formula	case	method	remark	result
(101) surface of α-cristobalite SiO2 with a single-silanol density of 4.9 nm⁻²	etch step (*O)3Si(CH3) + HCl(g) → (*O)3SiCl + CH4(g) (HCl replacing CH3), computational cell spanning 1.63 nm² in the surface plane	rev-vdW-DF2//r2SCAN+rVV10	r2SCAN+rVV10 missed its lab check on barriers	energy barrier from the adsorbed reactants to the transition state 2.01 eV
Ge(111) with every top Ge atom bearing a single H	etch step (*Ge)2GeCl2 + Cl(g) → (*Ge)GeCl3 + *Ge• (Cl• breaking the Ge-Ge back bond; once the site has reacted with 1 HCl), simulation cell with a 1.25 nm² cross-section parallel to the surface	HSE06-D3(BJ)//r2SCAN+rVV10	this method missed its lab check on barriers; a barrierless path may exist; its electronic state is in doubt; semilocal DFT tends to lower or remove radicals' barriers	activation energy referenced to the starting configuration of the path -0.04 eV; reverse activation energy 0.11 eV; E_a,overall (largest rise from any state to a later one) 0.00 eV
H-covered Si(110) with one adatom bound to each topmost Si	etch step H2O2(g) → H2O (near the surface, with no covalent bond to it) + O (on the site's own Si and its neighbour Si), with the surface's Si-Si parted (the first reaction of H2O2 near the Si-Si back bond of (*Si)(*SiH)SiF2; once the site has reacted with 1 HF), computational cell spanning 1.25 nm² in the surface plane	HSE06-D3(BJ)//r2SCAN+rVV10 with a ωB97M-V cluster correction	r2SCAN+rVV10 missed its lab check on barriers; another bond may react more easily	energy barrier from the adsorbed reactants to the transition state 0.83 eV; relative TS energy (separated reactants = 0) 0.52 eV; reverse activation energy 6.26 eV